Computed values

## Mg4Sb2Se (space group P4/mmm)
DFT (LDA) results
ρ: 3.889 g/cc
average nearest-neighbour interatomic distance: 2.793 Å
cell parameter a: 5.670 Å
unit-cell edge length c: 5.573 Å
mean bond length between the Sb site and its 6 nearest neighbours: 2.819 Å

## GaSc2N3 (space group C2/m)
DFT (PBEsol) results
ρ: 5.216 g/cc
average nearest-neighbour interatomic distance: 2.164 Å
cell parameter a: 16.09 Å
b: 3.112 Å
unit-cell edge length c: 5.421 Å
angle β between the conventional lattice vectors a and c: 108.9 deg

## Sr2VReS6 (space group Fm-3m)
DFT (PBEsol) results
ρ: 5.001 g/cc
average nearest-neighbour interatomic distance: 2.511 Å
cell parameter a: 9.296 Å
mean bond length between the S site and its 2 nearest neighbours: 2.324 Å

## CoPtB2 (space group Pmn21)
DFT (PBEsol) results
ρ: 12.29 g/cc
average nearest-neighbour interatomic distance: 1.960 Å
cell parameter a: 3.005 Å
b: 6.460 Å
unit-cell edge length c: 3.837 Å
mean bond length between the Pt site and its 7 nearest neighbours: 2.441 Å